First-principles data

Al₇Ge₁₃Si₄Te₈ (P3m1) | optB86b-vdW | mean atomic volume: 27.7 Å3/atom
ScTi₂N₂ (R3̄m) | r2SCAN | mean atomic volume: 12.0 Å3/atom
NaBeP (P6₃/mmc) | r2SCAN+rVV10 | mean atomic volume: 16.9 Å3/atom
Cs₁₆Ag₈Bi₇IBr₄₈ (I4/m) | HSEsol | mean atomic volume: 35.1 Å3/atom